## aqueous [Ni(C6H5N3)2(H2O)4]²⁺, octahedral, triplet, ligand bound by 2 ring N, protonated at ring N ×2; ligand, in any protonation state: benzotriazole
ωB97M-V/SMD//B3LYP-D4 with no outer waters results
IAO partial charge of Ni: 1.37 e
mean intrinsic atomic orbital charge per benzotriazole ligand: 0.14 e
mean IAO fragment charge per aquo ligand: 0.09 e
IAO partial charge of the most positively charged hydrogen atom: 0.434 e
spin population on Ni: 1.75